Simulation summary

Task: estimate the HSE06 without spin-orbit coupling, at 300 K result for InSbTe<sub>3</sub> (R3m, no. 160) (carriers: holes).
Answer: density-of-states mass of the holes in HSE06 without spin-orbit coupling 1.27 mₑ